Calculated properties

r²SCAN+rVV10 predicts that the initially bare bixbyite In2O3(111) surface at an adsorbed HCl coverage of 0.6 nm⁻² (in-plane supercell area: 1.78 nm2) has a mean net atomic charge (Bader) before modification, surface In that gains 1 added Cl neighbors of 1.90 e, a final-state mean Bader charge of surface indium bonded to 1 added Cl of 1.93 e, a mean In–O back-bond length before modification, for back bonds that stay intact, surface In bonded to 1 of the added Cl of 2.152 Å and a mean In–O back-bond length after modification, intact back bonds of surface In bonded to 1 added Cl of 2.185 Å.
r²SCAN+rVV10 gives initially bare Mo(110), after adsorbing 7.2 N per nm² (0.84 nm² cell) a mean net atomic charge (Bader) before modification, surface Mo that gains 2 added N neighbors of -0.07 e, a final-state mean Bader charge of surface molybdenum bonded to 2 added N of 0.75 e, a starting mean length of the surviving Mo–Mo back bonds at surface Mo to which 2 added N will be bonded of 2.695 Å and a mean bond distance from surface Mo carrying 2 added N to its back-bonded Mo neighbours, intact bonds, after modification of 2.769 Å.
r²SCAN+rVV10 gives hydroxylated β-Ga2O3(010), with 5.8 terminal OH and 5.8 bridging OH per nm², after adsorbing 0.7 HF per nm² (1.37 nm² cell) a mean net atomic charge (Bader) before modification, surface Ga that gains 1 added F neighbors of 2.00 e, a final-state mean Bader charge of surface gallium bonded to 1 added F of 2.03 e, a mean Ga–O back-bond length before modification, for back bonds that stay intact, surface Ga bonded to 1 of the added F of 1.937 Å and a mean Ga–O back-bond length after modification, intact back bonds of surface Ga bonded to 1 added F of 1.924 Å.
r²SCAN+rVV10 predicts that F-covered Ir(111) at a coverage of 11.8 F atoms/nm², starting from the clean surface (in-plane supercell area: 0.76 nm2) has a mean net atomic charge (Bader) before modification, surface Ir that gains 1 added F neighbors of -0.07 e, a final-state mean Bader charge of surface iridium bonded to 1 added F of 0.43 e, a starting mean length of the surviving Ir–Ir back bonds at surface Ir to which 1 added F will be bonded of 2.699 Å and a mean bond distance from surface Ir carrying 1 added F to its back-bonded Ir neighbours, intact bonds, after modification of 2.698 Å.